Computed values

[HSE06] wurtzite GaN (P63mc, #186), Cd-for-Ga substitution adjacent to a Zn-for-Ga substitution (CdGa–ZnGa), charge 0, spin 1, about C1 symmetry, nucleus: Ga with 4 N at 1.94 to 1.95 Å, 4.77 Å from the atom with the most spin (remark: the isotropic part lacks core polarization): gallium-69 hyperfine parameter along the principal axis of weakest coupling = -38.7 MHz, intermediate-magnitude principal value of the ⁶⁹Ga hyperfine tensor = -40.3 MHz, ⁶⁹Ga A-tensor eigenvalue of largest magnitude = -40.5 MHz
[HSE06] zinc-blende GaAs (F-43m), Hf on Ga's site, charge 0, spin 1/2, about D2 symmetry, nucleus: Ga with 4 As at 2.44 to 2.46 Å, 4.06 Å from the atom with the most spin, mean of 4 alike (remark: the isotropic part lacks core polarization): gallium-69 hyperfine parameter along the principal axis of weakest coupling = 14.9 MHz, intermediate-magnitude principal value of the ⁶⁹Ga hyperfine tensor = 15.3 MHz, ⁶⁹Ga A-tensor eigenvalue of largest magnitude = 16.0 MHz
[HSE06] β-Ga2O3 (C2/m), N on O's site next to Zn on Ga's site, charge +3, spin 1/2, on the Ga site with 4 O at a mean 1.84 Å and the O site with 3 Ga at a mean 1.91 Å, about Cs symmetry, nucleus: Ga with 6 O at 1.86 to 2.25 Å, 2.62 Å from the atom with the most spin (remark: the isotropic part lacks core polarization): gallium-69 hyperfine parameter along the principal axis of weakest coupling = 39.8 MHz, intermediate-magnitude principal value of the ⁶⁹Ga hyperfine tensor = 40.4 MHz, ⁶⁹Ga A-tensor eigenvalue of largest magnitude = 48.7 MHz